Simulation summary

- antipolar orthorhombic (Pbca) HfO2 with Ce on 12.5% of the cation sites, with the dopants filling adjacent cation planes in turn, normal to the polar phase's b axis, stress-free, Hf28Ce4O64 cell: r²SCAN+rVV10 (remark: not checked against measurements) calculated energy band gap (counting any defect levels) 2.45 eV
- Pbcn-phase HfO2 supercell with substitutional doping of 3.12 Nb per 100 cations and 1.56 N per 100 anions, stress-free, one quasi-random Hf31NbO63N cell: r²SCAN (remark: not checked against measurements) calculated energy band gap (counting any defect levels) 3.85 eV
- tetragonal (P42/nmc) HfO2 with Si on 6.25% of the cation sites, clamped to the polar phase's (111) plane at -1% biaxial strain, in its own lowest orientation, one quasi-random Hf30Si2O64 cell: GGA-PBEsol (remark: not checked against measurements; the tetragonal cell is distorted, and is tetragonal only on average) calculated energy band gap (counting any defect levels) 4.51 eV
- perovskite BaSnO3, (110) film at +2% biaxial strain, space group Cmmm: G0W0@PBEsol on r²SCAN+rVV10 geometries (remark: not checked against measurements) calculated energy band gap 2.18 eV
- Al-doped polar orthorhombic HfO2 (Pca2₁) with Al on 6.25% of cation sites and charge-compensating vacancies on 1.56% of O sites, clamped to the polar phase's (001) plane at +3% biaxial strain, in its own lowest orientation, one quasi-random Hf30Al2O63 cell: HSE06 on r²SCAN+rVV10 geometries (remark: not checked against measurements) calculated energy band gap (counting any defect levels) 5.31 eV
- tetragonal P42/nmc phase of ZrO2 with Y on 6.25% of the cation sublattice, 1.56% of O sites vacant for charge compensation and a further 1.56% vacant without compensation, stress-free, one quasi-random Zr30Y2O62 cell: HSE06 on r²SCAN+rVV10 geometries (remark: not checked against measurements) calculated energy band gap (counting any defect levels) 2.01 eV
- (010) 180° DW in polar Pca21-phase ZrO2, with the tetragonal pattern kept and the polar layers shifted by half a cell, at +2% biaxial strain across the polar axis: HSE06 on r²SCAN+rVV10 geometries (remark: not checked against measurements) calculated energy band gap (of a single domain, on the supercell's k-mesh) 5.52 eV, calculated energy band gap (with the walls, on the supercell's k-mesh) 5.52 eV, valence-band edge shift with respect to the single domain 0.01 eV, conduction band edge relative to a single domain's 0.01 eV
- Y/Ta co-substituted rutile TiO2 (1 Y and 1 Ta per 8 f.u., each replacing one Ti), lowest arrangement found, stress-free, space group Cm: HSE06 on r²SCAN+rVV10 geometries (remark: not checked against measurements) calculated energy band gap 3.61 eV
- polar orthorhombic (Pca21) ZrO2 with La on 12.5% of the cation sites and Ta on 12.5% of the cation sites, stress-free, one quasi-random Zr24La4Ta4O64 cell, uniform polarization reversal with the polar and spacer layers swapping roles: HSE06 on r²SCAN+rVV10 geometries (remark: the polar phase is strongly distorted) calculated energy band gap (at the transition state) 5.25 eV
- tetragonal (P42/nmc) ZrO2 with Y on 6.25% of the cation sites, Ge on 3.12% of the cation sites and compensating vacancies on 1.56% of the O sites, stress-free, one quasi-random Zr29Y2GeO63 cell: GGA-PBEsol (remark: not checked against measurements) calculated energy band gap (counting any defect levels) 4.06 eV
- ZnO (wurtzite, [V_O] = 2.08% of O sites, uncompensated), stress-free, Zn48O47 cell, lowest unconstrained path found for polarization reversal in 48 formula units: HSE06 on r²SCAN+rVV10 geometries calculated energy band gap (at the transition state) 2.56 eV
- rutile-type TiO2 with 1 La and 1 V substituted on the Ti sublattice per 8-formula-unit cell, lowest arrangement found, stress-free, space group P1: DD-PBE0 on r²SCAN+rVV10 geometries (remark: not checked against measurements; the rutile cell is partly reconstructed) calculated energy band gap 3.73 eV
- wurtzite MgO with 5 Be for Mg in 16 formula units, one quasi-random cell, stress-free, space group P1: HSE06 on r²SCAN+rVV10 geometries (remark: not checked against measurements; the wurtzite cell's phonons weren't tested) calculated energy band gap 5.79 eV
- 180° ferroelectric domain wall lying in the (31-40) plane of wurtzite CdSe, an IDB* with a kink every 3½ cells, whose step moves those kinks: r²SCAN+rVV10 (remark: not checked against measurements; small changes of the gap are unreliable) calculated energy band gap (of a single domain, on the supercell's k-mesh) 1.09 eV, calculated energy band gap (with the walls, on the supercell's k-mesh) 1.12 eV, valence-band edge shift with respect to the single domain 0.00 eV, conduction band edge relative to a single domain's 0.03 eV
- Dy-substituted wurtzite GaN (25% cation-site substitution), stress-free, one quasi-random Ga36Dy12N48 cell: HSE06 on r²SCAN+rVV10 geometries (remark: this method missed its lab check; 4f levels left out) calculated energy band gap (counting any defect levels) 3.04 eV
- a 5-layer stack of BN in Ab Ca Ac Cb Bc stacking, sites lettered from the bottom, anions in capitals: r²SCAN+rVV10 (remark: not checked against measurements) calculated energy band gap 4.82 eV
- P21/c monoclinic phase of Hf0.5Zr0.5O2 with Fe dopants at 18.8% of cation sites and charge-neutralizing O vacancies at 4.69% of sites, stress-free, one quasi-random Hf13Zr13Fe6O61 cell: HSE (remark: not checked against measurements; an electronic state is unsure) calculated energy band gap (counting any defect levels) 3.38 eV
- P21/c monoclinic Hf0.5Zr0.5O2 with 3.12% Ga and 3.12% Sc cation-site substitution and 1.56% compensating O-site vacancies, stress-free, one quasi-random Hf15Zr15GaScO63 cell: HSE06 on r²SCAN+rVV10 geometries (remark: not checked against measurements) calculated energy band gap (counting any defect levels) 5.28 eV
- monoclinic (P21/c) HfO2 with Sc on 6.25% of the cation sites, compensating vacancies on 1.56% of the O sites and uncompensated vacancies on 1.56% of the O sites, stress-free, one quasi-random Hf30Sc2O62 cell: HSE06 on r²SCAN+rVV10 geometries (remark: not checked against measurements) calculated energy band gap (counting any defect levels) 2.58 eV
- Ga-doped rutile TiO2 (3 Ga on Ti sites and 1 on interstitial sites per 16 f.u.), lowest arrangement found, stress-free, space group P1: HSE06 on r²SCAN+rVV10 geometries (remark: not checked against measurements; the rutile cell can't hold a distortion that may lower it) calculated energy band gap 3.84 eV
- Sc-doped polar orthorhombic Hf0.5Zr0.5O2 (Pca2₁) with Sc on 6.25% of cation sites and charge-compensating vacancies on 1.56% of O sites, (111) film at -1% biaxial strain, one quasi-random Hf15Zr15Sc2O63 cell, uniform polarization reversal through the tetragonal structure: HSE06 on r²SCAN+rVV10 geometries calculated energy band gap (at the transition state) 5.48 eV
- Al-doped polar orthorhombic HfO2 (Pca2₁) with Al on 12.5% of cation sites and charge-compensating vacancies on 3.12% of O sites, stress-free, one quasi-random Hf28Al4O62 cell, uniform polarization reversal with oxygen crossing the cation planes, through Pbcm: HSE06 on r²SCAN+rVV10 geometries (remark: a more distorted form of the stress-free polar phase is lower) calculated energy band gap (at the transition state) 4.93 eV
- wurtzite Al0.67Sc0.33N with Y on 4.17% of the cation sites, stress-free, one quasi-random Al30Sc16Y2N48 cell, lowest unconstrained path found for polarization reversal in 48 formula units: HSE06 on r²SCAN+rVV10 geometries calculated energy band gap (at the transition state) 3.62 eV
- polar orthorhombic (Pca21) Hf0.5Zr0.5O2, (001) film at -1% biaxial strain, one quasi-random Hf16Zr16O64 cell: r²SCAN (remark: not checked against measurements) calculated energy band gap 4.59 eV
- Sr3Ti2O7 member of the Ruddlesden-Popper homologous series, (001) film at +3% biaxial strain, space group Cmc21: HSE06 on r²SCAN+rVV10 geometries (remark: not checked against measurements) calculated energy band gap 3.75 eV
- B3-type AlN with cation-site occupancies of 12.5% Mg and 12.5% Si, stress-free, one quasi-random Al36Mg6Si6N48 cell: HSE06 on r²SCAN+rVV10 geometries (remark: this method missed its lab check) calculated energy band gap (counting any defect levels) 3.70 eV
- anatase TiO2, (101) film at +3% biaxial strain, space group C2/m: HSE06 on r²SCAN+rVV10 geometries (remark: not checked against measurements) calculated energy band gap 3.72 eV
- anatase polymorph of TiO2 with 1 In and 1 P incorporated substitutionally at Ti sites for every 8 formula units, lowest arrangement found, stress-free, space group Cm: DD-PBE0 on r²SCAN+rVV10 geometries (remark: not checked against measurements) calculated energy band gap 3.95 eV
- antipolar orthorhombic (Pbca) ZrO2 with Ca on 3.12% of the cation sites and compensating vacancies on 1.56% of the O sites, clamped to the polar phase's (111) plane at +2% biaxial strain, in its own lowest orientation, one quasi-random Zr31CaO63 cell: HSE06 on r²SCAN+rVV10 geometries (remark: not checked against measurements) calculated energy band gap (counting any defect levels) 5.20 eV
- SrTiO3 (perovskite, 8 f.u.) with 1 Bi-for-Sr and 1 Li-for-Sr substitutions, lowest arrangement found, stress-free, space group P4mm: HSE06 on r²SCAN+rVV10 geometries (remark: not checked against measurements) calculated energy band gap 3.60 eV
- polar orthorhombic (Pca21) HfO2 with La on 12.5% of the cation sites and F on 6.25% of the anion sites, stress-free, one quasi-random Hf28La4O60F4 cell, lowest unconstrained path found for polarization reversal in 32 formula units: HSE06 on r²SCAN+rVV10 geometries calculated energy band gap (at the transition state) 5.97 eV
- P21/c monoclinic HfO2 with 6.25% Gd and 3.12% Si cation-site substitution and 1.56% compensating O-site vacancies, stress-free, one quasi-random Hf29Gd2SiO63 cell: GGA-PBEsol (remark: not checked against measurements; 4f levels left out) calculated energy band gap (counting any defect levels) 3.98 eV